First-principles data

Task: estimate the DFT-LDA result for MoRu (R-3m).
Answer: mean density of states in a window of roughly ±0.2 eV centred on E_F 1.000 states/eV per atom and average band velocity magnitude at E_F 5.682 10⁵ m/s

Task: estimate the AM05 result for NiAu3In (I4mm).
Answer: mean density of states in a window of roughly ±0.2 eV centred on E_F 0.578 states/eV per atom

Task: estimate the OFR2 result for Ti3Mo5 (P4/mmm).
Answer: mean density of states in a window of roughly ±0.2 eV centred on E_F 1.119 states/eV per atom

Q: What does r2SCAN+SOC give for Ta4Pd3Au (Pm) (ε_biax = +1% in the (100) plane)?
A: The mean density of states in a window of roughly ±0.2 eV centred on E_F is 0.609 states/eV per atom.